{"compound": "MgGaBO4", "space_group": "I-4", "method": "r²SCAN", "average volume per atom [A^3/atom]": 10.6}
{"compound": "FeMoO4", "space_group": "F-43m", "method": "r²SCAN", "average volume per atom [A^3/atom]": 25.4}